Simulation summary

Cd1 S1 Se1 Te1 Zn2 in I212121 | HSE06 hybrid DFT | ΔEf: -0.57 eV atom⁻¹
Co2 In1 Nb2(100) slab in P4/mbm, 3.5 Å thin film | DFT (PBEsol) | electronic density of states near the Fermi level (within about 0.2 eV): 1.320 states/eV per atom | DOS spin polarization near EF: -12.67 % | largest atomic spin magnetic moment: 0.534 Bohr magnetons